DFT results

- orthorhombic FeOCl (space group Pmmn), r2SCAN+U+rVV10 relaxed structure: r²SCAN+U+rVV10 with independent particles and HSE06's gap, where absorption reaches 1 per μm computed E_g,opt 3.28 eV [measured: band gap 1.9 eV]